Simulation summary

## [Ca(SO4)(H2O)5] species in an aqueous medium, distorted pentagonal bipyramidal, singlet, ligand bound by 2 sulfuryl O; ligand, in any protonation state: sulfate
ωB97M-V/SMD//B3LYP-D4 with no outer waters results
HOMO energy: -9.798 eV
LUMO energy (may be a diffuse state): 0.437 eV
continuum solvation energy: -356.2 kJ/mol
dipole moment: 27.58 D

## [Co(C6H4O2)(OH)(H2O)]⁻ in aqueous solution, distorted tetrahedral, quartet, ligand bound by 2 phenolic O; ligand, in any protonation state: catecholate
ωB97M-V/SMD//B3LYP-D4 with no outer waters results
HOMO energy: -7.076 eV
LUMO energy (may be a diffuse state): 0.777 eV
continuum solvation energy: -306.5 kJ/mol
dipole moment (about the center of mass): 5.22 D

## [CuF2(H2O)4] species in an aqueous medium, octahedral, spin multiplicity 2
ωB97M-V/SMD//B3LYP-D4 with no outer waters results
HOMO energy: -10.465 eV
LUMO energy (may be a diffuse state): 0.035 eV
continuum solvation energy: -148.1 kJ/mol
dipole moment: 4.10 D

## aqueous C6H19N4⁺, singlet, protonated at amine N; ligand, in any protonation state: triethylenetetramine
ωB97M-V/SMD//B3LYP-D4 with no outer waters results
HOMO energy: -8.883 eV
LUMO energy (may be a diffuse state): 1.202 eV
continuum solvation energy: -255.4 kJ/mol
dipole moment (about the center of mass): 3.25 D

## dication [Fe(C2H5NO2)(OH)(H2O)4]²⁺ in water, octahedral, sextet, ligand bound by 1 carboxyl O, protonated at amine N; ligand, in any protonation state: glycinate
ωB97M-V/SMD//B3LYP-D4 with no outer waters results
HOMO energy: -10.878 eV
LUMO energy (may be a diffuse state): -1.366 eV
continuum solvation energy: -926.6 kJ/mol
dipole moment (about the center of mass): 17.94 D

## aqueous [SiF3(OH)(H2O)], trigonal bipyramidal, singlet
ωB97M-V/SMD//B3LYP-D4 with no outer waters results
HOMO energy: -12.502 eV
LUMO energy (may be a diffuse state): 0.610 eV
continuum solvation energy: -81.2 kJ/mol
dipole moment: 8.88 D

## dication [Pt(NH3)(H2O)3]²⁺ in water, singlet square-planar complex
ωB97M-V/SMD//B3LYP-D4 with no outer waters results
HOMO energy: -10.149 eV
LUMO energy (may be a diffuse state): 0.309 eV
continuum solvation energy: -942.5 kJ/mol
dipole moment (about the center of mass): 2.82 D

## aqueous-phase [Ce(C2O4)(H2O)6]+, dodecahedral, doublet, ligand bound by 2 carboxyl O; ligand, in any protonation state: oxalate
ωB97M-V/SMD//B3LYP-D4 with no outer waters results
HOMO energy: -8.878 eV
LUMO energy (may be a diffuse state): 0.304 eV
continuum solvation energy: -680.7 kJ/mol
dipole moment (about the center of mass): 34.64 D